Simulation summary

1. NaPF6 in #225, gap: G0W0: the Bethe-Salpeter equation (on r²SCAN's bands) height of the first bright exciton above the lowest singlet 1259 meV, separation of the lowest singlet from the first that isn't dark 1259 meV, total oscillator strength of the first bright exciton 6.98 per nm³, best-polarised oscillator strength of the first bright exciton 7.0 per nm³, height of the lowest singlet exciton above the lowest triplet 479.1 meV